Calculated properties

1. GaAs (gallium arsenide), Si_Ga-Mg_Ga complex, charge state 0, Cs symmetry: r2SCAN mean bond length d_Si–As from the defect Si to its 4 nearest As atoms (64-atom host supercell, 1×1×1 k-mesh) 2.388 Å, mean bond length d_Mg–As from the defect Mg to its 4 nearest As atoms (64-atom host supercell, 1×1×1 k-mesh) 2.536 Å, total magnetic moment (spin contribution) 0 μB